First-principles data

| Crystal | Symmetry | System | Functional | Result | observed |
|---|---|---|---|---|---|
| hexagonal LaC6 | P6_3/mmc | - | MACE-MPA-0 (machine-learned potential) | compression modulus 206 GPa | - |
| tetragonal Ba2TiTaO6 | P4/mmm | (100) in-plane biaxial strain of +2.4% | GGA-PBEsol | c-axis lattice parameter 8.287 angstrom; ρ 7.287 g/cm3; ⟨d_NN⟩ 2.176 angstrom; minimum distance from O to its nearest neighbors 1.993 angstrom; d_max from O to its first coordination shell 2.113 angstrom; ε_⊥ (normal to the (100) plane) -1.265 % | - |
| rhombohedral CdZnSi2O6 | R3 | under uniaxial strain of -1.5% in the [1-100] direction | GGA-PBEsol | strain energy 2.026 meV/atom; stress along the uniaxial loading direction (positive for tension) -4.367 GPa | - |
| Li2SrSnS4 | I-42m | +2.4% uniaxial strain along [100] | HSE06@PBE | computed band gap E_g 3.5 eV | unstrained Li2SrSnS4 (tetragonal, I-42m): band gap = 3.1 eV |
| hexagonal ordered W0.5Mo0.5Te2 | P-6m2 | - | GW (G₀W₀@PBE) | computed band gap E_g 1.1 eV | - |
| GdCl3 | P63/m | +1% uniaxial strain along [0001] | r²SCAN | magnetization M 1.8 μ_B/atom | unstrained GdCl3 (P63/m): saturation moment per atom = 1.75 μB |
| orthorhombic HfIr3Rh3As4 | Amm2 | (100) in-plane biaxial strain of -2% | rev-vdW-DF2 | DOS within ~0.4 eV of E_F 0.526 states/eV per atom; strain energy 7.826 meV/atom; avg. in-plane stress (+ = tension) -4.156 GPa | - |
| hexagonal Ba3Sr3Mn2N6 | P-6 | - | GGA-PBEsol | cell volume per atom 21 A^3/atom | - |
| cubic La3GdPt4Bi4 | P-43m | under uniaxial strain of +1.5% in the [001] direction | MACE-MPA-0 (machine-learned potential) | strain energy 1.742 meV/atom; stress along the uniaxial loading direction (positive for tension) 1.312 GPa | - |
| tetragonal RbKMg2F6 | P4/mmm | (001) in-plane biaxial strain of -1.6% | GGA-PBE | computed lowest direct bandgap 7.148 eV | - |
| TiNbO4 | I-4m2 | +0.8% biaxial strain in the (001) plane | PW91 | DOS within ~0.2 eV of E_F 0.580 states/eV per atom; spin polarization near the Fermi level 68.47 %; largest local magnetic moment (spin contribution) 0.397 μ_B | - |
| hexagonal TiSiC2 | P6_3mc | - | LDA | ΔE_f -0.1 eV per atom | - |